When the etch step *OH + *OH → *O + H2O(g) (H2O forming from OH and a neighbouring OH; once the site has reacted with 2 HF) on bare MgO(100) (1.41 nm² cell) is calculated with rev-vdW-DF2//r2SCAN+rVV10 (remark: not checked against measurements; a higher saddle may lie on the way; the initial surface may have a lower form; the saddle covers only a later part of the step; the saddle covers only part of the step), the E_a,rev (from adsorbed products) is 0.67 eV.
We ran LDA on r2SCAN geometries on glide on (110) with slip vector 1/2[1-10] in TaC in Fm-3m, #225 (in-plane biaxial strain of −2% (negative = compressive)) (remark: not checked against measurements) and found that its γ_usf with in-plane atomic positions held fixed and relaxation along the plane normal is 1869 mJ/m².
We ran HSE06 (partly with r2SCAN force constants) + T-matrix on As on N's site in BN in F-43m (neutral) (remark: not checked against measurements) and found that its resonance frequency for phonon scattering is 8.3 THz.
When gaseous LaCp2(tBu) is calculated with PBE0-D3(BJ), the minimum La-C distance from the central atom to a ligand is 2.483 Å, the longest La-C bond length, centre to ligand is 2.834 Å, the IAO partial charge of the central La atom is 1.05 e and the central-atom La charge from Bader charge analysis is 1.80 e.
When the elementary step Ti(NH3)F2* → TiF2* + NH3* on TiN(100) with mixed N/Ti termination is calculated with rev-vdW-DF2 (remark: this method missed its lab check), the intrinsic activation energy of the surface step, from the adsorbed reactant is 0.55 eV.
We ran DD-PBE0 + transition-state theory with r2SCAN prefactors on H interstitial in amorphous In-Ga-O (In:Ga = 3:1) (sample #5, 180 atoms) (remark: a learned potential made the glass; the activation energy is too high, to judge by measurements) and found that its log10(D [cm²/s]) (q = +1, T = 100 °C) is -22.3, its log10(D [cm²/s]) (q = +1, T = 200 °C) is -17.8, its log10(D [cm²/s]) (q = +1, T = 300 °C) is -14.9 and its log10(D [cm²/s]) (q = +1, T = 400 °C) is -12.8.
When one impact of a neutral 14 eV Ar atom on (0001) face of graphite (θ_i = 45° from the normal, impact parameters b_1 = 1.90 Å and b_2 = 1.47 Å (both top-layer C), T_s = 0 K, depth = 0 at the topmost host atom, negative above) is calculated with r2SCAN molecular dynamics (remark: one trajectory, not a mean), the E_k(slab) after 46.1 fs is 3.43 eV, the E_k(slab) after 58.3 fs is 3.43 eV, the E_k(slab) after 70.2 fs is 2.98 eV, the E_k(slab) after 82 fs is 3.74 eV, the E_k(slab) after 93.7 fs is 3.64 eV and the E_k(slab) after 105.5 fs is 2.88 eV.
When initially clean Si(100)-p(2×2) with buckled dimers after adsorption of 6.8 HF molecules per nm² (1.18 nm² slab cell) is calculated with rev-vdW-DF2//r2SCAN+rVV10 (remark: a rebuilt layer, which a real surface needn't reach; r2SCAN+rVV10 missed its lab check on level shifts), the vacuum-level shift ΔE_vac from the unmodified surface, with the slab-interior potential as reference is 0.64 eV.
When a Si atom (in C4H15HfN2O3Si; bonded to H, O and 2 N) of the adsorbed product of the step Hf-O-H* + SiH(NMe2)3 → Hf-O-SiH(NMe2)2* + HNMe2 (earlier: HfCl4 binds at O-H and loses Cl as HCl, then H2O replaces the grafted group's Cl with OH, releasing HCl (three times)) on α-cristobalite SiO2(101) surface with 4.9 single silanol groups per nm² (θ = 0.61 nm⁻²) is calculated with r2SCAN ΔSCF on r2SCAN+rVV10 geometries (remark: not checked against measurements; the product may have lower forms), the core-level Si 2p3/2 binding-energy shift (relative to Si bonded to H and 3 N in gaseous SiH(NMe2)3) is 0.99 eV, the initial-state part of the Si 2p3/2 shift (relative to Si bonded to H and 3 N in gaseous SiH(NMe2)3) is 1.48 eV and the final-state (screening) part of the Si 2p3/2 shift (relative to Si bonded to H and 3 N in gaseous SiH(NMe2)3) is -0.49 eV.
We ran GGA-PBEsol on Pd2Be in I4/mmm, #139 (r2SCAN-relaxed structure) and found that its ballistic conductance per unit area across the (001) plane is 0.754 ×10¹⁵ S/m², its ballistic conductance per unit area across the (100) plane is 0.890 ×10¹⁵ S/m², its ballistic conductance per unit area across the (110) plane is 0.892 ×10¹⁵ S/m², its ballistic conductance per unit area across the (101) plane is 0.864 ×10¹⁵ S/m² and its ballistic conductance per unit area across the (111) plane is 0.893 ×10¹⁵ S/m².
When HfCl4 adsorbed on amorphous Al2O3 (F: 7.2 nm⁻²) (coverage 0.90 per nm², reacted: split into HfCl3 (on F and O) and Cl (on Al), 1 Hf-Cl bond opened) is calculated with r2SCAN+rVV10 (remark: not checked against measurements; one small patch, and a learned potential made the glass; the surface is metastable, as it has a lower form; other products may be lower), the reactive chemisorption energy, gas-phase reference (negative = exothermic) is -1.91 eV.
When the gas-phase reaction Al(C2H5)2(EtCp) → Al(cyclo[C(CH2CH2)CHCHCHCH])(C2H5) + C2H6 is calculated with r2SCAN-D4//PBE0-D3(BJ) (remark: the same calculation in ωB97M-V missed its lab check on main-group barriers), the single-step activation enthalpy at 298 K is 184.0 kJ/mol.
When the decomposition of surface-bound CHCCHC to 2 surface-bound CHC fragments on the Cu(111) facet is calculated with optB88-vdW//rev-vdW-DF2 (remark: not checked against measurements), the ΔE_rxn (species adsorbed separately) is 0.24 eV.
When the reaction SiH2F* → SiH2* + F* on W(110) is calculated with non-spin-polarized r2SCAN+rVV10//rev-vdW-DF2 in VASP (remark: the same calculation in rev-vdW-DF2 missed its lab check; these minima needn't be the lowest), the forward E_b with the local minimum just ahead of the TS on the path as initial state is 0.196 eV and the reverse E_a from the product-side minimum next to the TS is 0.293 eV.
We ran HSE on a single O vacancy in the near-interface region of an amorphous Al2O3/(-201)-oriented β-Ga2O3 structure (2.6 Å into the amorphous Al2O3 from interface 2, at a site bonded to 3 Al, Fermi level at the VBM of β-Ga2O3, against O2 molecules) (remark: one site in one model; not checked against measurements) and found that its ΔE_f, charge state +1 is 2.94 eV and its ΔE_f, charge state 0 is 6.38 eV.
We ran r²SCAN on a Ti atom (bonded to 5 N at 1.91 to 2.21 Å; 2.0 Å from the defect's centre; in the electrode's outer plane against the amorphous HfO2) at an O vacancy (2.1 Å into the amorphous HfO2 from the electrode's outer plane) in a stack of a-HfO2 and a-SiO2 between two TiN(001) electrodes (+1.7 O/nm²) (remark: one small model of the interface; includes a wider rearrangement of the stack; atoms move off their sites) and found that its ground-state Bader charge of Ti is 1.82 e.